Simulation summary

Al<sub>2</sub>RhOs (Fm-3m)
functional: phonons alone in PBEsol, at 300 K, with spin-orbit coupling
intrinsic (phonon-limited) resistivity ρ<sub>e</sub>-ph at T = 300 K with spin-orbit coupling (SOC): 3.82 micro-ohm cm
electron mean free path λ at 300 K (with SOC): 31.4 nm

Rh<sub>3</sub>ThB (Pm-3m)
functional: phonons alone in PBEsol, at 300 K, with spin-orbit coupling
intrinsic (phonon-limited) resistivity ρ<sub>e</sub>-ph at T = 300 K with spin-orbit coupling (SOC): 14.18 micro-ohm cm
electron mean free path λ at 300 K (with SOC): 58.0 nm